Calculated properties

| Formula | Space group | System | Functional | DOS near E_F (about ±0.4 eV) [states/eV per atom] |
|---|---|---|---|---|
| In8As3Sb5 | C222 | -2.4% uniaxial strain along [100] | OFR2 | 0.432 |
| Au8Cd3 | C2/m | on the lattice of Au8Ag3 | r²SCAN | 0.269 |